DFT results

structurally reorganized variant of NH2- and NH-bearing amorphous Si3N4, one impact of a neutral 25 eV Ar atom, incident at 90° to the surface plane, undeflected path 1.12 Å from N and 0.41 Å from Si, respectively 4.2 and 5.2 Å beneath the highest host atom, depth positive below that atom, target temperature 0 K
functional: r2SCAN molecular dynamics
remark: the total energy wasn't well conserved; one trajectory, not a mean; a learned potential made the glass
net potential-energy increase ΔE_p after 37.5 fs: 6.22 eV
net potential-energy increase ΔE_p after 41.9 fs: 8.37 eV
net potential-energy increase ΔE_p after 71.9 fs: 13.81 eV
net potential-energy increase ΔE_p after 127.4 fs: 10.29 eV
net potential-energy increase ΔE_p after 184.4 fs: 9.20 eV
net potential-energy increase ΔE_p after 233.9 fs: 5.99 eV

(100) silicon substrate, originally bare with buckled dimers in a p(2×2) pattern, that has taken up 3.4 × 10¹⁴ F atoms cm⁻², recoil ejection of SiF from the surface, individual trajectory after a 8.549 eV surface-normal kick toward the vacuum on SiF as a whole, linked to the slab by 3 Si–Si bonds, its Si located 1.52 Å below the uppermost atom, 1.18 nm² cell at 0 K
functional: r2SCAN molecular dynamics
net potential-energy increase ΔE_p after 108.12 fs: 6.75 eV
net potential-energy increase ΔE_p after 137.54 fs: 6.85 eV
net potential-energy increase ΔE_p after 176.77 fs: 7.00 eV

bare Cu(111), one impact of a neutral 25 eV H atom, incident along the normal, aimed at a point 0.1 Å from the highest Cu atom, on a line that passes 0.10 Å from Cu at the top and 1.36 Å from Cu 2.1 Å below the top, slab at 0 K, depths below the host's highest atom, negative above it
functional: r2SCAN molecular dynamics
remark: the pseudopotentials make the closest collision's repulsion too high; one trajectory, not a mean; leaves out the loss to the electrons, which may be larger
net potential-energy increase ΔE_p after 0.1 fs: -0.06 eV
net potential-energy increase ΔE_p after 1 fs: -1.05 eV
net potential-energy increase ΔE_p after 1.9 fs: -2.10 eV
net potential-energy increase ΔE_p after 2.8 fs: 3.89 eV
net potential-energy increase ΔE_p after 3.4 fs: 24.31 eV
net potential-energy increase ΔE_p after 4.4 fs: -0.06 eV

bare W(100), one impact of a neutral 15 eV He atom, incident along the normal, on a line that passes 0.19 Å from W 1.5 Å below the top and 0.21 Å from W 4.7 Å below the top, slab at 0 K, depths below the host's highest atom, negative above it
functional: r2SCAN molecular dynamics
remark: one trajectory, not a mean
net potential-energy increase ΔE_p after 14.7 fs: 13.78 eV
net potential-energy increase ΔE_p after 18.3 fs: 3.80 eV
net potential-energy increase ΔE_p after 23.8 fs: 1.05 eV
net potential-energy increase ΔE_p after 26.4 fs: 0.54 eV
net potential-energy increase ΔE_p after 28.9 fs: 0.37 eV
net potential-energy increase ΔE_p after 33.9 fs: 0.34 eV